Simulation summary

| compound | symmetry | case | theory | remark | result |
|---|---|---|---|---|---|
| BeSe (beryllium selenide) | - | two-dimensional crystal | r2SCAN | - | ionization energy 6.07 eV |
| TiGeTe4 | - | neutral Te-on-Ti antisite in a sheet, 36-atom cell, from the pure elements | PBEsol | - | formation energy 3.33 eV |
| Bi$_2$S$_2$Te | R3m, #160 | two-dimensional crystal, 1 layer thick | r²SCAN+D3(BJ) | doubtful | electron affinity 5.16 eV |
| ordered SnS$_{1.5}$Te$_{0.5}$ | P1, #1 | As substitutional on Te (AsTe) (site 1 of 2), 1 in every 4 substituted | r2SCAN | - | density of states within about 0.4 eV of the Fermi level 0.127 states/eV per atom |
| (10-10)-oriented SnIrLu surface | P-62m, #189 | t$_{film}$ = 6.4 Å | HSE06 | doubtful: it includes the strain energy of another functional's geometry | surface energy 1.58 J/m2 |
| Sc$_4$As$_3$Se | Cmmm, #65 | neutral vacant As site (VAs) (site 1 of 2), supercell of 32 atoms | HSE06 | - | density of states within about 0.4 eV of the Fermi level 0.264 states/eV per atom |
| Hf$_4$GeC$_2$P | P-6m2, #187 | - | PBEsol | - | bulk modulus 176 GPa |
| Pt$_2$VS$_4$Te$_2$ | C2/m, #12 | - | HISS | - | net magnetic moment 0.20 μB/atom |
| MgLaPd2Ga | I-4m2 | Zr substituting for La, 1 in 5 | PBEsol | - | substitution energy 1.12 eV |
| Pd$_2$PtCo$_3$ | - | (100) slab, about 11 Å thick, orientation given in the ordered crystal's axes, with nickel in place of the outermost palladium | r2SCAN | - | net magnetic moment 1.28 μB/atom |
| Pt$_3$Y$_8$PSe$_4$ | R-3m, #166 | - | r2SCAN | - | density of states within about 0.4 eV of the Fermi level 0.620 states/eV per atom |
| Au$_3$CuRb$_4$O$_8$ | Cm, #8 | - | SCAN0 | - | calculated band gap 3.48 eV |
| InHf$_3$N$_2$ | P6$_3$/mmc, #194 | Ga substitutional on In (GaIn), 1 in every 6 substituted | PBEsol | - | density of states within about 0.4 eV of the Fermi level 0.439 states/eV per atom |
| CuAuPd$_4$ | - | (110) slab, ca. 12 Å thick, outermost gold exchanged for silver | r2SCAN | - | work function 4.94 eV |
| HfMnSb$_2$ | P-3m1, #164 | - | PET-OMat-S (machine-learned potential) | - | bulk modulus 78 GPa |
| Al$_2$Zn$_2$Mg$_7$ | C2/m, #12 | - | HSE06 | - | density of states within about 0.4 eV of the Fermi level 0.301 states/eV per atom |
| Nb2Pd | P4/nmm | Cu substituting for Pd, 1 in 8 | PET-OMAD-S (machine-learned potential) | - | substitution energy 0.67 eV |
| La$_4$PoTe$_3$ | Pm-3m, #221 | - | PBEsol | - | bulk modulus 60 GPa |
| YVO4 | I41/amd | - | r2SCAN | - | formation energy -3.34 eV/atom |
| Bi$_2$Rh$_2$Sr | P2$_1$/m, #11 | - | r2SCAN | - | lattice constant a 4.860 Å; lattice constant b 4.788 Å; lattice constant c 10.43 Å; density 9.739 g/cm³; mean distance to the nearest neighbour 2.799 Å; β of the conventional cell 92.06 ° |
| Ga$_4$CdSb$_4$Te | Cm, #8 | - | r2SCAN | - | lattice constant a 7.564 Å; lattice constant b 4.387 Å; lattice constant c 18.25 Å; density 5.570 g/cm³; mean distance to the nearest neighbour 2.669 Å; mean distance from Te to its nearest neighbour 2.643 Å |
| B$_5$N$_4$P | Imm2, #44 | neutral vacant B site (VB) (next to 3 N), supercell of 70 atoms | HSE06 | - | calculated widest gap near the Fermi level 0.609 eV; calculated gap between filled and empty levels 0.000 eV |
| (110)-oriented ordered RbMg$_{0.5}$Cd$_{0.5}$F$_3$ surface | Fm-3m, #225 | t$_{film}$ = 6.0 Å | HSE06 | - | calculated smallest direct gap 5.347 eV |
| RhNb$_3$ | Fm-3m, #225 | neutral vacant Rh site (VRh), 32-atom supercell, Nb-rich conditions | optPBE-vdW | doubtful: it includes the strain energy of another functional's geometry | formation energy 2.41 eV |